First-principles data

BaS [Fm-3m, cubic], same cell size and shape as PbS by PBE → theoretical smallest direct gap 1.683 eV; vs measured: unstrained BaS (NaCl structure, Fm-3m): smallest direct gap = 3.94 eV (2 K, at X)
cubic antiperovskite Na3OCl, (001)-plane biaxial strain: +1% by GW (G0W0@PBE) → theoretical smallest direct gap 4.051 eV